First-principles data

PtPdTi [Pnma, no. 62] | r2SCAN meta-GGA | ρλ along the worst axis: 32.1 ×10⁻¹⁶ Ω m²
BaRhAg2In4 [R-3m] | r2SCAN meta-GGA | absorptive part of the interband relative permittivity at 0.5 eV: 41 | absorptive part of the interband relative permittivity at 0.75 eV: 42 | absorptive part of the interband relative permittivity at 1 eV: 25 | absorptive part of the interband relative permittivity at 1.25 eV: 17 | absorptive part of the interband relative permittivity at 1.5 eV: 18 | absorptive part of the interband relative permittivity at 2 eV: 12